Calculated properties

SnSiO4 (F-43m) by rigid-ion Morse (force field) => aggregate compressional wave velocity V_P 7.049 km s⁻¹, transverse acoustic velocity v_T in polycrystalline form 3.003 km s⁻¹, Debye characteristic temperature from elastic data 357.9 K
TlAgLi2 (Fm-3m), lattice fixed to that of Li2AgSn by PET-OMat-S (machine-learned potential) => aggregate compressional wave velocity V_P 2.834 km s⁻¹, transverse acoustic velocity v_T in polycrystalline form 1.416 km s⁻¹, Debye characteristic temperature from elastic data 182.7 K
GaAuScY (F-43m) by PET-OMat-S (machine-learned potential) => aggregate compressional wave velocity V_P 3.573 km s⁻¹, transverse acoustic velocity v_T in polycrystalline form 1.363 km s⁻¹, Debye characteristic temperature from elastic data 165.2 K
AgSr2O6I (Fm-3m) by MACE-MPA-0 (machine-learned potential) => aggregate compressional wave velocity V_P 4.821 km s⁻¹, transverse acoustic velocity v_T in polycrystalline form 2.313 km s⁻¹, Debye characteristic temperature from elastic data 315.6 K
Hg3La (Pm-3m) by PET-OMAD-S (machine-learned potential) => aggregate compressional wave velocity V_P 2.362 km s⁻¹, transverse acoustic velocity v_T in polycrystalline form 1.092 km s⁻¹, Debye characteristic temperature from elastic data 124.4 K
Mg2Si (Fm-3m) by CHGNet 0.3.0 (machine-learned potential) => aggregate compressional wave velocity V_P 5.851 km s⁻¹, transverse acoustic velocity v_T in polycrystalline form 2.003 km s⁻¹, Debye characteristic temperature from elastic data 244.1 K [measured: Debye temperature 450 K]
ordered CdTe0.75Se0.25 (Pm-3m) by SevenNet-0 (machine-learned potential) => aggregate compressional wave velocity V_P 3.260 km s⁻¹, transverse acoustic velocity v_T in polycrystalline form 1.569 km s⁻¹, Debye characteristic temperature from elastic data 173.4 K
Al2In4P5As (Pmm2) by DFT-PBEsol => aggregate compressional wave velocity V_P 5.241 km s⁻¹, transverse acoustic velocity v_T in polycrystalline form 2.857 km s⁻¹, Debye characteristic temperature from elastic data 328.8 K